* InGaZnO$_4$ (space group R3m) doped with 1.4×10²¹ cm⁻³ B on 11.1% of the Zn sites, gallium and zinc occupying different crystal layers, neutral dopant superlattice, r2SCAN cell parameters of the undoped host, site symmetry m (C$_s$), SOC excluded: TASK on r²SCAN geometries (remark: not checked against measurements) calculated energy gap of the pure host crystal 2.672 eV
* MgO(100) (clean surface), C atom (bonded to 3 H and C; one of 2 alike) of intact adsorbed iPrOH, surface concentration Γ = 0.71 nm⁻²: r²SCAN+rVV10 d(C–H) 1.09 angstrom, d(C–C) 1.51 angstrom, vertical distance above the highest heavy atom of the adsorbate-free surface 3.6 angstrom
* 4H-SiC(0001), with one OH on each top Si atom, ordered monolayer of the aminosilane C16H34F3NSi (O-H* + R-SiMe2(NMe2) → O-SiMe2R* + HNMe2, R = 12,12,12-trifluorododecyl), areal density 3.05 nm⁻², 1-molecule supercell: rev-vdW-DF2 (remark: on the hexagonally stacked one of this polytype's two terraces; the reference surface relaxed to a lower form) number of gauche torsions along the tails, N$_g$ 0 per cell, average number of molecule–surface bonds 1 per molecule, d(Si_mol–O_surf) 1.69 angstrom
* an O vacancy with added 2 H near the interface of amorphous SiO2 on β-Ga2O3(-201), 1.0 Å into the β-Ga2O3 from interface 1: HSE06 hybrid DFT (remark: one site in one model; includes a wider rearrangement of the stack; its depth differs with its charge; this method missed its lab check) (+2/0) charge transition level above the VBM of β-Ga$_2$O$_3$ 3.34 eV
* In-Ga-Zn oxide (amorphous, 2:3:1 metal atomic ratio), O atom (neighbours Ga at 1.82 Å (which has 4 O), Ga at 1.88 Å (4 O), In at 2.23 Å (6 O); 1.76 Å from the defect) at an O vacancy (charge +2; the missing O was bonded to 1 In and 2 Ga; nearest metals Ga at 1.9 Å, Ga at 2.3 Å, In at 2.5 Å, In at 3.0 Å and Ga at 3.2 Å): r²SCAN with a full core hole (remark: such values missed their lab check; a learned potential made the glass) chemical shift of the O K absorption edge onset vs. the same atom with the defect absent 0.11 eV, O K-edge XAS spectral centroid relative to that of the same atom in the absence of the defect -0.36 eV
* reaction Ir(EtCp)(chd)* → Ir(chd)* + (EtCp)* on Ir(111) precovered with 5.6 CO per nm², 1.61 nm² cell, chd: 1,3-cyclohexadiene: RPBE//rev-vdW-DF2 (remark: any barrier to entering the layer is left out; DFT didn't follow the whole path; the saddle is mainly another motion than the bond's breaking) apparent activation energy relative to the gas-phase reactant 2.81 eV
* alpha-TeO$_2$ (P4$_1$2$_1$2, #92), Fe on the Te site: r2SCAN meta-GGA (remark: this charge state isn't settled) d$_{NN}$(Fe–O) at q = -1 1.83 angstrom, displacement of Fe from the lattice site in charge state -1 0.38 angstrom, d$_{NN}$(Fe–O) at q = -2 1.91 angstrom, displacement of Fe from the lattice site in charge state -2 0.50 angstrom
* near-interface V_O at Si(001)/SiO$_2$, interface model 3, 5.6 Å from interface 1 on the amorphous SiO$_2$ side: TASK (remark: one site in one model; shallow levels aren't counted) q for all E$_F$ within the Si band gap 0.00 e
* α-Al2O3 (R-3c), N on O's site next to interstitial Cu, charge +3, spin 3/2, about C1 symmetry, nucleus: N with 1 Cu at 1.93 Å and 4 Al at 1.96 to 2.27 Å, part of the defect and with the most spin: DD-PBE0 on HSE06 geometries ¹⁴N Fermi contact hyperfine constant 10.7 MHz, nitrogen-14 anisotropic hyperfine parameter (A∥ − a)/2 -9.59 MHz, site spin magnetisation (Voronoi-cell integration) 1.091 electrons
* otherwise H-passivated (110) surface of Si, loss peak (mostly the Si-H stretch of SiH bonded to three Si) in the infrared difference spectrum (after less before, reacting groups only, field normal to the surface, 20 cm-1 line width) of the step Cl* + H* → HCl(g) (at two top atoms that face each other across a trough (Ge-Cl and Ge-H)), A$_{cell}$ = 1.3 nm²: r²SCAN+rVV10 (remark: not checked against measurements; the product may have lower forms) infrared (IR) absorption intensity lost per simulation cell, as for one line of the same height 5.2 km/mol
* bixbyite In$_2$O$_3$ (Ia-3, #206), B on the O site, charge state +5, B relaxed off-center, resembling an interstitial–vacancy pair: r2SCAN meta-GGA length of each of the 2 shortest B–O contacts, counting neighbors of B and of its unrelaxed position 1.47 angstrom, B–O bond-stretching force constant k (2 closest O among the neighbours of B and of its original site) 12.0 eV/Å², B–O distance for the 3rd nearest O atom among the neighbors of B and of its initial site 1.50 angstrom, longitudinal spring constant between boron and its 3rd nearest oxygen atom among the neighbors of its relaxed and initial positions 8.6 eV/Å², B–O distance (4th nearest O among the neighbors of B and of its original site) 1.51 angstrom, k$_{stretch}$(B–O) for the 4th closest O to B among those adjacent to it or to its initial site 7.8 eV/Å²
* non-crystalline In-Ga oxide of metal composition In:Ga = 1:1, O atom (bonded to 3 In and 1 Ga; to 2 In and 1 Ga without the defect; 2.92 Å from the defect) at an O vacancy with one H 3.7 Å away (charge -1; as H on metal; the missing O was bonded to 1 In and 2 Ga; the metals nearest to the vacant site are In at 1.5 Å, In at 2.0 Å, In at 2.4 Å, In at 3.3 Å and Ga at 3.3 Å): HSE06 on r²SCAN geometries (remark: such values missed their lab check; a learned potential made the glass; it may ionize in a larger cell; metals trap two of the electrons, and in HSE06 such forms are almost never as stable as charge +1) oxygen-17 quadrupolar coupling C_Q 1.39 MHz